First-principles data

| crystal | space group | system | theory | remark | result | expt. |
|---|---|---|---|---|---|---|
| CoNi3Si8 | Cmmm | Au substituting for Ni (site 1 of 2), 1 in 6 | DFT (PBE) | - | density of states N(E) averaged over approximately E_F ± 0.4 eV 0.270 states/eV per atom | - |
| body-centered cubic tantalum | - | (001) surface, t_film = 11.5 Å | EAM (force field) | - | surface energy σ 2.3 J m⁻² | Ta (Im-3m): mean surface energy 2.5 J/m² (at the melting point) |
| La2YS3 | No. 71 | - | PET-OMAD-S (machine-learned potential) | - | bulk elastic modulus 93 GPa | - |
| Mn3Sn | No. 194 | (0001) surface, t_film = 6.4 Å | DFT (PBEsol) | - | mean nearest-neighbor separation 2.530 Å; slab thickness d between the centres of the outermost atoms 4.739 Å; minimum interatomic distance 2.481 Å | - |
| Cd2Zn3O5 | No. 8 | S substituting for O (site 2 of 5), on 1 of 15 sublattice sites | DFT (PBE) | - | a 11.61 Å; lattice parameter b 3.418 Å; c 8.500 Å; average nearest-neighbor distance at the 4-coordinate dopant site 2.400 Å; relative variation of the volume per atom 2.811 % | - |
| TiCoSi | No. 189 | As substituting for Si (next to 3 Co and 6 Ti), doped with 11.1% arsenic | DFT (PBE) | - | a 6.044 Å; c 3.703 Å; average nearest-neighbor distance at the 9-coordinate dopant site 2.529 Å; relative variation of the volume per atom 0.457 % | - |
| CdZnSe2 | No. 156 | (11-20) surface, t_film = 4.2 Å | DFT (PBE) | - | electron affinity (EA) 3.6 eV | - |
| Pb2SnTiO6 | No. 87 | (100) surface, t_film = 5.7 Å | SevenNet-l3i5 (machine-learned potential) | - | surface energy σ 0.3 J m⁻² | - |
| BaPbTi2O6 | No. 107 | - | DFT-LDA | - | E_f -3.1 eV atom⁻¹ | - |
| cubic Laves phase ZrV2 | - | Ta substituting for Zr, on 1 of 8 sublattice sites | DFT (PBEsol) | - | energy of substitution -0.3 eV | - |
| Ga4P2AsSb | Cm | (010) surface, 6.0 Å film | DFT (PBEsol) | - | mean nearest-neighbor separation 2.395 Å; slab thickness d between the centres of the outermost atoms 4.824 Å; minimum interatomic distance 2.317 Å | - |
| Li2PNO2 | No. 36 | neutral interstitial N, 48 atoms per supercell, pure elements as reference | r²SCAN+D3(BJ)-ATM | doubtful: it includes the strain energy of another functional's geometry | formation energy 4.3 eV | - |
| BaAl2 | No. 227 | neutral Al vacancy, supercell of 24 atoms, under aluminum-rich conditions | DFT-LDA | doubtful: it includes the strain energy of another functional's geometry | formation energy 1.2 eV | - |
| Sr2Pd4As2SbP | No. 99 | - | r2SCAN meta-GGA | - | cell volume per atom 20 Å3/atom | - |
| SnSiGe2 | No. 6 | - | vdW-DF-C09 | - | density of states N(E) averaged over approximately E_F ± 0.4 eV 0.071 states/eV per atom | - |
| AlNO4 | P21 | (100) surface, 11.6 Å film | HSE06 hybrid DFT | - | electron affinity (EA) 4.9 eV | - |
| Ga6AsP2Sb3 | No. 157 | - | DFT (PBE) | - | density of states N(E) averaged over approximately E_F ± 0.4 eV 0.069 states/eV per atom; ΔE_mix vs. P3m1 Ga2AsSb and P3m1 Ga2PSb -1.317 meV/atom | - |
| SrCuOS | No. 6 | As substituting for S (next to 1 Cu), on 1 of 8 sublattice sites | r2SCAN meta-GGA | - | density of states N(E) averaged over approximately E_F ± 0.4 eV 0.225 states/eV per atom | - |
| Al6C3N2 | R-3m | neutral C-on-Al antisite (next to 1 C and 3 N), 33-atom cell, from the pure elements | PBE+D3(BJ) | doubtful: it includes the strain energy of another functional's geometry | formation energy 5.4 eV | - |
| Ti7Nb3Si6 | No. 189 | - | WC | - | density of states N(E) averaged over approximately E_F ± 0.4 eV 0.860 states/eV per atom | - |
| GaAlNAs | P3m1 | neutral Al vacancy, 36-atom cell, from the pure elements | SevenNet-l3i5 (machine-learned potential) | - | formation energy 1.2 eV | - |
| ScFeCl6 | - | 2D sheet | DFT (PBEsol) | - | largest local spin magnetic moment μ_spin 3.816 Bohr magnetons | - |
| pseudobrookite-type aluminum titanate | - | - | rigid-ion Morse (force field) | doubtful: it relaxed to a cell whose proportions differ from the given one's by over 8% | G_H 86.96 GPa; Hill-averaged Young's modulus 225.6 GPa; isotropic Poisson ratio (VRH) 0.297; longitudinal sound speed in the polycrystalline material 9.035 km s⁻¹; transverse sound velocity v_t of the polycrystalline aggregate 4.854 km s⁻¹; Debye temperature derived from elastic moduli 743.4 K | Young's modulus 17 GPa (ceramic), Poisson's ratio 0.3 (300 to 1260 K, mean over range, likely microcracked ceramic) |
| K3TaNbSbO9 | No. 38 | - | DFT (PBEsol) | - | cell volume per atom 13 Å3/atom | - |
| molybdenum | - | - | EAM (force field) | - | G_H 123.7 GPa; Hill-averaged Young's modulus 320.4 GPa; C11 449.4 GPa; C12 167.1 GPa; C44 113.2 GPa; isotropic Poisson ratio (VRH) 0.295 | shear modulus 125.6 GPa, Young's modulus 330 GPa (annealed), C11 460 GPa (bcc), C12 179 GPa (single crystal), C44 110 GPa (bcc, single crystal, 298 K), Poisson's ratio 0.307 |
| TiIrSi2 | P21/m | (010) surface, 8.0 Å film | r2SCAN meta-GGA | doubtful: it includes the strain energy of another functional's geometry | surface energy σ 1.4 J m⁻² | - |
| KNaSe | No. 62 | (100) surface, t_film = 8.1 Å | r2SCAN meta-GGA | - | ionization energy 3.6 eV | - |
| TaNbP2 | No. 44 | - | DFT (PBE) | without LO-TO splitting | top zone-centre optical mode 391 cm^-1 | - |
| Ca2PbF6 | P-3m1 | (10-10) surface, 7.0 Å film | DFT (PBE) | - | mean nearest-neighbor separation 2.259 Å; slab thickness d between the centres of the outermost atoms 5.913 Å; minimum interatomic distance 2.114 Å | - |
| zinc-blende SiGe | No. 216 | (110) surface, hydrogen-terminated film, 11.9 Å thick | WC | - | ionization energy 4.5 eV | - |
| LaAg2 | No. 74 | (110) surface, t_film = 4.0 Å | DFT (PBEsol) | - | calculated E_g 0.0 eV | - |
| GeTiO3 | - | 2D sheet | HSE03 | - | electron affinity (EA) 3.7 eV | - |